- the gas-phase dissociative electron attachment e⁻ + TeF2 → TeF⁻ + F: r²SCAN-D4//ωB97X-D3(BJ) (remark: not checked against measurements) thermochemical threshold Eth(0 K) 1.58 eV
- gas-phase ion-pair formation e⁻ + AlMe3(py) → AlMe2(py)⁺ + CH3⁻ + e⁻, py: pyridine: ωB97M-V//ωB97X-D3(BJ) (remark: not checked against measurements) thermochemical threshold Eth(0 K) 7.98 eV
- dissociative electron attachment to gas-phase CF3SF5 producing SF5⁻ and CF3, parent molecule: trifluoromethylsulfur pentafluoride: PBE0-D3(BJ)//ωB97X-D3(BJ) (remark: not checked against measurements) thermochemical threshold Eth(0 K) -1.34 eV
- dissociative attachment process e + CFI2 → I⁻ + CFI in the gas phase: CCSD(T)//ωB97X-D3(BJ) (remark: not checked against measurements) thermochemical threshold Eth(0 K) -1.59 eV
- reaction FeBr(CO)2(g) + e⁻ → Fe(CO)2⁺(g) + Br⁻(g) + e⁻: CCSD(T)//ωB97X-D3(BJ) (remark: not checked against measurements; a ground state's spin is unsure) thermochemical threshold Eth(0 K) 6.83 eV
- gas-phase dissociative ionization e⁻ + ZnEtPh → ZnPh + C2H5⁺ + 2 e⁻: B2GP-PLYP-D3(BJ)//ωB97X-D3(BJ) (remark: not checked against measurements) thermochemical threshold Eth(0 K) 10.90 eV
- e + ReOF3 → F + ReOF2+ + 2e (dissociative ionization, gas phase): r²SCAN-D4//ωB97X-D3(BJ) (remark: not checked against measurements; a ground state's spin is unsure) thermochemical threshold Eth(0 K) 13.78 eV
- gas-phase dissociative electron attachment e⁻ + Zn(MeCp)2 → Zn(MeCp)⁻ (rearranged) + MeCp: r²SCAN-D4//ωB97X-D3(BJ) (remark: not checked against measurements) thermochemical threshold Eth(0 K) 0.63 eV
- the gas-phase dissociative ionization e⁻ + pyrazole → C3H3N2⁺ (SMILES C1=C[N]N=C1) + H + 2 e⁻: ωB97M-V//ωB97X-D3(BJ) thermochemical threshold Eth(0 K) 14.13 eV
- reaction HfOI2(g) + e⁻ → HfOI⁻(g) + I(g): ωB97M-V//ωB97X-D3(BJ) (remark: not checked against measurements) thermochemical threshold Eth(0 K) 1.50 eV
- gas-phase dissociative electron attachment e⁻ + BF3(OMe2) → BF3⁻ + Me2O: ωB97M-V//ωB97X-D3(BJ) (remark: not checked against measurements) thermochemical threshold Eth(0 K) 1.18 eV
- ion-pair production in the gas phase (e + Mo(NH2)2 → Mo(NH2)⁺ + NH2⁻ + e): CCSD(T)//ωB97X-D3(BJ) (remark: not checked against measurements) thermochemical threshold Eth(0 K) 9.68 eV
- reaction WOBr(g) + e⁻ → WBr⁺(g) + O⁻(g) + e⁻: PBE0-D3(BJ)//ωB97X-D3(BJ) (remark: not checked against measurements) thermochemical threshold Eth(0 K) 13.80 eV
- dissociative (e,2e) reaction of gas-phase SiFClI2 leading to neutral SiFClI and the I⁺ ion: B2GP-PLYP-D3(BJ)//ωB97X-D3(BJ) (remark: not checked against measurements) thermochemical threshold Eth(0 K) 13.33 eV
- gas-phase dissociative ionization e⁻ + SiMe3(Me-amd) → SiMe3 + Me-amd⁺ (rearranged) + 2 e⁻, Me-amd: N,N'-dimethylacetamidinato: r²SCAN-D4//ωB97X-D3(BJ) (remark: not checked against measurements) thermochemical threshold Eth(0 K) 12.00 eV
- the gas-phase dissociative electron attachment e⁻ + SiH(CF3) → SiH + CF3⁻: ωB97M-V//ωB97X-D3(BJ) (remark: not checked against measurements) thermochemical threshold Eth(0 K) 1.30 eV
- dissociative electron attachment to gas-phase ZnH(NH2) producing ZnH⁻ and NH2: PBE0-D3(BJ)//ωB97X-D3(BJ) (remark: not checked against measurements) thermochemical threshold Eth(0 K) 2.71 eV
- NH2⁻ + GeF(NH2)2 fragmentation channel in DEA to gaseous GeF(NH2)3: CCSD(T)//ωB97X-D3(BJ) (remark: not checked against measurements) thermochemical threshold Eth(0 K) 3.17 eV
- dissociative attachment process e + RhF(CO)2 → F⁻ + Rh(CO)2 in the gas phase: r²SCAN-D4//ωB97X-D3(BJ) (remark: not checked against measurements) thermochemical threshold Eth(0 K) 1.29 eV
- dissociative electron attachment to gas-phase Ru(CO)2 producing Ru(CO)⁻ and CO: B2GP-PLYP-D3(BJ)//ωB97X-D3(BJ) (remark: not checked against measurements; spin-contaminated) thermochemical threshold Eth(0 K) 1.01 eV
- gas-phase dissociative electron attachment e⁻ + SiCpMe2 → SiCpMe + CH3⁻: B2GP-PLYP-D3(BJ)//ωB97X-D3(BJ) (remark: not checked against measurements) thermochemical threshold Eth(0 K) 2.15 eV
- dissociative attachment process e + SiHBr2I → Br⁻ + SiHBrI in the gas phase: CCSD(T)//ωB97X-D3(BJ) (remark: not checked against measurements) thermochemical threshold Eth(0 K) 0.52 eV
- gas-phase dissociative ionization e⁻ + SiMe3(CF3) → SiMe3⁺ + CF3 + 2 e⁻: B2GP-PLYP-D3(BJ)//ωB97X-D3(BJ) (remark: not checked against measurements) thermochemical threshold Eth(0 K) 10.10 eV
- dissociative attachment process e + TiCl4(CO) → Cl⁻ + TiCl3(CO) in the gas phase: ωB97M-V//ωB97X-D3(BJ) (remark: not checked against measurements) thermochemical threshold Eth(0 K) -0.46 eV